First-principles data

Q: What does PBE give for Ir3AgCu4Al8 (space group Cm) (+0.5% biaxial strain in the (100) plane)?
A: The lattice parameter along the a axis is 17.28 Å, the unit-cell parameter b is 4.238 Å, the lattice constant c is 7.315 Å, the calculated density is 7.850 g cm⁻³, the mean nearest-neighbor separation is 2.508 Å and the smallest first-neighbour distance of aluminum is 2.444 Å.

Task: estimate the PBE result for TiNb5C3N3 (space group Cm) (-2.4% biaxial strain in the (010) plane).
Answer: lattice parameter along the a axis 13.32 Å, unit-cell parameter b 3.185 Å, lattice constant c 6.141 Å, calculated density 7.734 g cm⁻³, mean nearest-neighbor separation 2.142 Å and smallest first-neighbour distance of niobium 2.103 Å

In the lab, unstrained KCoF3 (cubic perovskite, Pm-3m) shows a density of 3.821 g/cm³ (298 K, X-ray density).
Task: estimate the PBEsol result for KCoF3 (space group P4/mmm) (+1.6% uniaxial strain along [110]).
Answer: lattice parameter along the a axis 4.019 Å, lattice constant c 8.092 Å, calculated density 3.940 g cm⁻³, mean nearest-neighbor separation 2.172 Å, smallest first-neighbour distance of fluorine 2.010 Å and distance from F to its farthest first-shell neighbor 2.023 Å

Task: estimate the r2SCAN result for CdZnSSe (space group P3m1).
Answer: lattice parameter along the a axis 4.060 Å, lattice constant c 13.48 Å, calculated density 4.987 g cm⁻³, mean nearest-neighbor separation 2.441 Å, smallest first-neighbour distance of cadmium 2.523 Å and distance from Cd to its farthest first-shell neighbor 2.638 Å

Task: estimate the PBEsol result for YGaAl2N4 (space group P-42m) (-1% uniaxial strain along [001]).
Answer: lattice parameter along the a axis 4.619 Å, lattice constant c 4.632 Å, calculated density 4.514 g cm⁻³, mean nearest-neighbor separation 1.969 Å, smallest first-neighbour distance of gallium 1.996 Å and distance from Ga to its farthest first-shell neighbor 1.996 Å

Task: estimate the PBE result for Ba2TiSnO6 (space group P4/mmm).
Answer: lattice parameter along the a axis 4.106 Å, lattice constant c 8.171 Å, calculated density 6.476 g cm⁻³ and mean nearest-neighbor separation 2.185 Å

In experiments on unstrained ScAlO3 (perovskite, Pnma), the density is 4.28 g/cm³.
Task: estimate the PBEsol result for ScAlO3 (space group R32) (+2% uniaxial strain along [0001]).
Answer: lattice parameter along the a axis 5.045 Å, lattice constant c 13.84 Å, calculated density 3.918 g cm⁻³, mean nearest-neighbor separation 1.962 Å, smallest first-neighbour distance of oxygen 1.914 Å and distance from O to its farthest first-shell neighbor 2.016 Å

Q: What does PBE give for PtNi2 (space group I4/mmm) (-1.6% uniaxial strain along [110])?
A: The lattice parameter along the a axis is 2.665 Å, the lattice constant c is 10.64 Å, the calculated density is 13.74 g cm⁻³, the mean nearest-neighbor separation is 2.520 Å, the smallest first-neighbour distance of nickel is 2.464 Å and the distance from Ni to its farthest first-shell neighbor is 2.665 Å.

Task: estimate the PBE result for CoNi3Si4 (space group R3) (+2% biaxial strain in the (0001) plane).
Answer: lattice parameter along the a axis 6.488 Å, lattice constant c 7.590 Å, calculated density 6.254 g cm⁻³, mean nearest-neighbor separation 2.368 Å, smallest first-neighbour distance of cobalt 2.299 Å and distance from Co to its farthest first-shell neighbor 2.426 Å

When SnO (P4/nmm) is measured, a = 3.796 Å (litharge type (B10)) and the density is 6.45 g/cm³ (tP4).
Q: What does rVV10 give for romarchite (SnO)?
A: The lattice parameter along the a axis is 3.890 Å, the lattice constant c is 4.946 Å, the calculated density is 5.977 g cm⁻³, the mean nearest-neighbor separation is 2.267 Å, the smallest first-neighbour distance of oxygen is 2.267 Å and the distance from O to its farthest first-shell neighbor is 2.267 Å.

Q: What does PBEsol give for CoPtNi (space group P3m1)?
A: The lattice parameter along the a axis is 2.618 Å, the lattice constant c is 6.210 Å, the calculated density is 14.09 g cm⁻³ and the mean nearest-neighbor separation is 2.481 Å.

Experimentally, YB2 (P6/mmm) has a = 3.298 Å (AlB2 type) and a density of 5.05 g/cm³ (AlB2 type, calculated from the unit cell).
Task: estimate the PBEsol result for AlB2-type YB2.
Answer: lattice parameter along the a axis 3.273 Å, lattice constant c 3.822 Å, calculated density 5.176 g cm⁻³ and mean nearest-neighbor separation 2.156 Å

Q: What does PBE give for In2GaAlO6 (space group Cm)?
A: The lattice parameter along the a axis is 12.73 Å, the unit-cell parameter b is 3.221 Å, the lattice constant c is 6.076 Å, the calculated density is 5.736 g cm⁻³, the mean nearest-neighbor separation is 1.940 Å and the lattice angle β of the conventional cell is 101.0 degrees.

Task: estimate the PBE result for RuNbN2 (space group P4/mmm) (at 6 GPa).
Answer: lattice parameter along the a axis 3.086 Å, lattice constant c 4.292 Å, calculated density 9.017 g cm⁻³, mean nearest-neighbor separation 2.146 Å, smallest first-neighbour distance of ruthenium 2.146 Å and distance from Ru to its farthest first-shell neighbor 2.182 Å

Task: estimate the PBE result for Li2BiNbO6 (space group R-3) (at 2 GPa).
Answer: lattice parameter along the a axis 5.237 Å, lattice constant c 14.38 Å, calculated density 6.006 g cm⁻³, mean nearest-neighbor separation 1.969 Å, smallest first-neighbour distance of niobium 1.990 Å and distance from Nb to its farthest first-shell neighbor 1.990 Å

Task: estimate the r2SCAN result for PbTiO2S (space group P4/mmm).
Answer: lattice parameter along the a axis 3.947 Å, lattice constant c 4.944 Å, calculated density 6.880 g cm⁻³ and mean nearest-neighbor separation 2.237 Å

Task: estimate the PBEsol result for MgZnO2 (space group P-4m2).
Answer: lattice parameter along the a axis 3.252 Å, lattice constant c 4.482 Å, calculated density 4.264 g cm⁻³ and mean nearest-neighbor separation 1.971 Å

Q: What does PBE+D3(BJ) give for TiF2Br2 (space group Cmmm)?
A: The lattice parameter along the a axis is 3.911 Å, the unit-cell parameter b is 16.06 Å, the lattice constant c is 3.907 Å, the calculated density is 3.324 g cm⁻³, the mean nearest-neighbor separation is 2.133 Å and the smallest first-neighbour distance of titanium is 1.953 Å.

Q: What does PBE give for Ga2PSb (space group R3m) (-2.4% biaxial strain in the (11-20) plane)?
A: The lattice parameter along the a axis is 4.091 Å, the lattice constant c is 39.71 Å, the calculated density is 4.962 g cm⁻³, the mean nearest-neighbor separation is 2.446 Å, the smallest first-neighbour distance of gallium is 2.343 Å and the distance from Ga to its farthest first-shell neighbor is 2.641 Å.

Task: estimate the PBEsol result for Al2Ga2P3As (space group Pm) (+0.8% uniaxial strain along [100]).
Answer: lattice parameter along the a axis 6.446 Å, unit-cell parameter b 3.880 Å, lattice constant c 6.713 Å, calculated density 3.573 g cm⁻³, mean nearest-neighbor separation 2.374 Å and smallest first-neighbour distance of gallium 2.367 Å

Q: What does PBE+D3(BJ) give for HfZr3Se8 (space group P-3m1) (+0.5% biaxial strain in the (0001) plane)?
A: The lattice parameter along the a axis is 7.506 Å, the lattice constant c is 6.034 Å, the calculated density is 6.114 g cm⁻³, the mean nearest-neighbor separation is 2.678 Å, the smallest first-neighbour distance of hafnium is 2.671 Å and the distance from Hf to its farthest first-shell neighbor is 2.671 Å.

Task: estimate the PBE+D3(BJ) result for LiInPBr (space group R3m).
Answer: lattice parameter along the a axis 4.024 Å, lattice constant c 19.43 Å, calculated density 4.253 g cm⁻³ and mean nearest-neighbor separation 2.563 Å

Task: estimate the PBE result for RuRhAgAl (space group F-43m).
Answer: lattice parameter along the a axis 6.182 Å, calculated density 9.524 g cm⁻³ and mean nearest-neighbor separation 2.677 Å

Task: estimate the PBE result for Ni12Ga3Sn (space group P4/mmm).
Answer: lattice parameter along the a axis 3.627 Å and lattice constant c 14.35 Å